Within LAK on r2SCAN geometries, an In atom (neighbours O at 2.05, 2.08, 2.12, 2.13 and 2.45 Å; nearest metal Ga at 3.03 Å; 4.11 Å from the defect) at an O vacancy (charge +1; the missing O was bonded to 1 In and 3 Zn; nearest metals Zn at 2.0 Å, In at 2.1 Å, Zn at 2.2 Å, Zn at 2.5 Å and Zn at 3.4 Å) in amorphous InGaZnO4 (remark: not checked against measurements; a learned potential made the glass; it may ionize in a larger cell; the isotropic part lacks core polarization; this form is never the stable one in HSE06) is found to have a Fermi contact term for ¹¹⁵In of 108 MHz, a ¹¹⁵In hyperfine coupling tensor principal component (smallest in magnitude) of 106 MHz, a principal value of A(¹¹⁵In) with the second-largest magnitude of 106 MHz and a largest-magnitude principal value of the ¹¹⁵In hyperfine tensor of 111 MHz.